Calculated properties

BaIrTeO₆ in P312, trigonal; r2SCAN; incompressibility 99 GPa